## the gas-phase dissociative ionization e⁻ + CoOCl → CoO + Cl⁺ + 2 e⁻
B2GP-PLYP-D3(BJ)//ωB97X-D3(BJ) results
remark: not checked against measurements; spin-contaminated
thermochemical reaction threshold ΔE(0 K): 17.60 eV

## wurtzite GaN co-doped with Li (4.17% of cation sites) and Nb (4.17% of cation sites), cell and ions relaxed to zero stress, single Ga44Li2Nb2N48 SQS cell
DFT (LDA) results
remark: not checked against measurements
piezoelectrically stiffened longitudinal sound velocity along the c axis: 7.78 km/s

## β-Si3N4(0001) with 6.0 NH2 and 6.0 NH per nm², reaction N-SiHCl2* + NH3 → N-SiHCl(NH2)* + HCl (co-reactant's ligand exchange; following N-H* + SiHCl3 → N-SiHCl2* + HCl; the grafted Si is bonded to one NH of the surface), 1.50 nm² cell
transition-state theory on rev-vdW-DF2//r2SCAN+rVV10 results
remark: r2SCAN+rVV10 missed its lab check on barriers; the products lie above the transition state
log10 of the reaction rate per free site in s⁻¹ from the gas at 1 Torr and 100 °C: 2.0
log10 of the reaction rate per free site in s⁻¹ from the gas at 1 Torr and 200 °C: 2.0
log10 of the reaction rate per free site in s⁻¹ from the gas at 1 Torr and 300 °C: 2.0
log10 of the reaction rate per free site in s⁻¹ from the gas at 1 Torr and 400 °C: 2.1
base-10 logarithm of the rate constant (s⁻¹) at 100 °C, with the adsorbed state as the initial state: 10.8
base-10 logarithm of the rate constant (s⁻¹) at 200 °C, with the adsorbed state as the initial state: 11.5

## bare W(110) surface, C atom (in CH3; bonded to 3 H, and to 3 W of the surface) of reacted Pt(MeCp)Me3 (split into C8H13Pt (on W) and CH3 (on W)), adsorbate coverage of 0.88 per nm²
r2SCAN ΔSCF on r2SCAN+rVV10 geometries results
remark: its lab check passed, but had no case like this; other products may be lower
C 1s BE (vs. EF, one-point calibration to experiment): 284.14 eV

## rutile SnO2 in P42/mnm, F on O's site next to N on O's site, in its lowest form at each charge
DFT-r2SCAN results
remark: the supercell may bias an open shell's anisotropy; not checked against measurements
lowest principal elastic dipole moment at charge +1 and EF = Ev (positive sign: defect expands the lattice): -2.3 eV
second-largest principal value of the elastic dipole tensor Pij at q = +1 with the Fermi level at the valence band edge (positive sign for expansion): 6.5 eV
P1 in the +1 charge state for EF = Ev (elastic dipole principal values ordered P1 ≥ P2 ≥ P3, positive for dilatation of the crystal): 10.3 eV

## O2 on an otherwise clean Ti(0001) surface, coverage 0.84 per nm², reacted: split into 2 × O (on Ti), 1 O-O bond opened
vdW-DF2 results
remark: the same calculation in r2SCAN+rVV10 missed its lab check
adsorption energy of the reacted state relative to the gas-phase molecule (negative if exothermic): -12.09 eV

## CaF2-type cobalt disilicide, point defect Ag_{Co}
RPBE results
remark: not checked against measurements
V_rel: 12.5 Å^3
slope of the defect formation energy versus biaxial strain in the (001) plane (tensile positive): -100 meV/%
slope of defect formation energy vs. axial tensile strain, uniaxial stress in the [100] direction: -31 meV/%

## Si–O scission by HF2⁻(aq) at the SiF2-O linkage of the ring cluster SiF2O(SiH2O)2 representing strained SiO2, 3 additional explicit H₂O, etchant at 1 mol L⁻¹, associative reaction path
ωB97M-V/SMD//B3LYP-D4 results
remark: this method missed its lab check; the change with temperature is unreliable
Gibbs free energy barrier at 80 °C (largest rise from the reactants or any preceding minimum): 27.5 kJ mol⁻¹
log10 of the Eyring rate constant per bond (s⁻¹) at 80 °C and 1 M etchant: 8.8

## pristine Co(0001), reaction [C5H7O2]* + Hf(NMe2)4 → NMe2* + [C5H7O2]Hf(NMe2)3* (Hf(NMe2)4 = tetrakis(dimethylamido)hafnium) at a full inhibitor layer of acetylacetone (enol) (bound by Hacac → C5H7O2* + ½ H2; 2.7 per nm²), less one molecule per cell,, 10 Pa gas pressure, 1.47 nm² cell
transition-state theory on r2SCAN+rVV10 results
remark: not checked against measurements; from a constrained structure, not a true saddle; the product can fall back, so it assumes a further step that takes 1 s; with estimated vibrations
log10 of the net rate per site in s⁻¹ at 150 °C, for this reaction in the absence of competing ones: -10.0
log10 of the net rate per site in s⁻¹ at 250 °C, for this reaction in the absence of competing ones: -11.6
log10 of the net rate per site in s⁻¹ at 350 °C, for this reaction in the absence of competing ones: -12.7

## gas-phase dissociation Ti(NMe2)⁺ → Ti + NMe2⁺
ωB97M-V//ωB97X-D3(BJ) results
remark: not checked against measurements; a ground state's spin is unsure; the ion is taken intact, though it has a lower isomer
dissociation energy D_0: 5.69 eV

## melt-quenched amorphous InGaZnO4 (quench rate 270 K/ps), 22 O atoms (those within 4 Å of the defect) at an O vacancy holding two H (charge 0; as two H on metals; the missing O was bonded to 2 In, 1 Ga and 1 Zn; nearest metals Ga at 1.8 Å, In at 2.2 Å, In at 2.3 Å, Zn at 2.3 Å and In at 3.6 Å)
DFT-r2SCAN results
remark: not checked against measurements; a learned potential made the glass
average initial-state O 1s core-level binding energy shift relative to the same atoms in the defect-free structure: 0.06 eV

## monoclinic hafnium oxide in P21/c, point defect Mn_{Hf}, charge -1, spin 2, about C1 symmetry, nucleus: Mn with 6 O at 1.88 to 2.26 Å, part of the defect and with the most spin
r2SCAN on HSE06 geometries results
remark: transition-metal guests' couplings missed their lab check; the orbital term is left out, and may be large
⁵⁵Mn isotropic hyperfine coupling constant: -111 MHz
axial hyperfine constant b(⁵⁵Mn) (A∥ = A_iso + 2b): 28.9 MHz